According to r²SCAN+rVV10, NiTe3 [P2/m] has a shear modulus μ of 22 GPa and a Young's modulus of elasticity of 57 GPa.
According to r2SCAN meta-GGA, Li6Be2O5 [P-1] has a shear modulus μ of 53 GPa and a Young's modulus of elasticity of 131 GPa.
At the r2SCAN meta-GGA level, Pt3Ge2 [Cmcm] shows a shear modulus μ of 54 GPa and a Young's modulus of elasticity of 149 GPa.
At the r²SCAN+rVV10 level, Zr2Si [I4/mcm] shows a shear modulus μ of 98 GPa and a Young's modulus of elasticity of 236 GPa.